DFT results

Formula, Space group, System, Method, Result
HfZrO4, Pc, "N on O's site, polar orthorhombic phase, Hf and Zr in alternate (001) planes, charge -1, at a 4-fold site of O, C1 symmetry, atom: the defect's N, with 2 Hf, 2 Zr and 3 O as neighbours", HSE06 at r²SCAN's lattice, highest single-atom vibrational wavenumber with all other atoms frozen 681 cm⁻¹
gaseous BBr3(OMe2)⁻, -, "doublet, in loosely held pieces, anion of: tribromo(dimethyl ether)boron", ωB97X-D3(BJ), Hirshfeld charge q(B) 0.07 e; minimum Hirshfeld charge on a single Br atom -0.27 e; most positive stockholder (Hirshfeld) charge of any Br atom -0.25 e; integrated spin density on the B atom (Hirshfeld partitioning) 0.00; Hirshfeld spin population on each Br atom 0.00